We ran r2SCAN+rVV10 on a gain peak (mostly the bend of NH bonded to two Si) in the infrared difference spectrum (after less before, reacting groups only, field normal to the surface, 20 cm-1 line width) of the step N-H* + MoF6 → N-MoF5* + HF on β-phase Si₃N₄ (0001) surface with areal densities of 6.0 NH₂/nm² and 6.0 NH/nm² (1.5 nm² per periodic cell) (remark: not checked against measurements; the product may have lower forms) and found that its infrared intensity gained (per cell, as that of one line of the same height) is 16 km/mol.
We ran r2SCAN+rVV10 on a gain peak (mostly the Si-H stretch of SiH bonded to three Si) in the infrared difference spectrum (after less before, reacting groups only, field normal to the surface, 20 cm-1 line width) of the step SbH3(g) → SbH2* + H* (at two bonded surface atoms (bare Si and bare Si)) on Si(110) covered with hydrogen except at the reacting site (1.3 nm² per periodic cell) (remark: not checked against measurements; this method's intensities are noisy on Si and Ge, and weak ones by twofold or more; the product may have lower forms) and found that its infrared intensity gained (per cell, as that of one line of the same height) is 12 km/mol.
When a gain peak (mostly the O-H stretch of hydrogen-bonded OH bonded to Si; the higher in wavenumber of 2 such) in the infrared difference spectrum (after less before, reacting groups only, field normal to the surface, 20 cm-1 line width) of the step O-H* + Hf(NEtMe)4 → O-Hf(NEtMe)3* + HNEtMe on amorphous SiO2 with 4.1 OH per nm² (1.5 nm² cell) is calculated with r2SCAN+rVV10 (remark: not checked against measurements; one small patch, and a learned potential made the glass; the product may have lower forms), the infrared intensity gained (per cell, as that of one line of the same height) is 18 km/mol.
We ran r2SCAN+rVV10 on a gain peak (mostly the symmetric C-H stretch of CH3 bonded to Si) in the infrared difference spectrum (after less before, reacting groups only, field normal to the surface, 20 cm-1 line width) of the step SiMe3(NMe2) → SiMe3* + NMe2* on clean alpha-Al₂O₃ (0001) (1.4 nm² per periodic cell) (remark: not checked against measurements; the product may have lower forms) and found that its infrared intensity gained (per cell, as that of one line of the same height) is 13 km/mol.
When a gain peak (mostly the wag of CH2 bonded to C and Zn) in the infrared difference spectrum (after less before, reacting groups only, field normal to the surface, 20 cm-1 line width) of the step O-H* + ZnEt2 → O-ZnEt* + C2H6 on hydroxylated m-HfO₂(1̄11) with 2.3 terminal and 2.3 bridging OH groups per nm² (1.3 nm² per periodic cell) is calculated with r2SCAN+rVV10 (remark: not checked against measurements; the product may have lower forms), the infrared intensity gained (per cell, as that of one line of the same height) is 1.4 km/mol.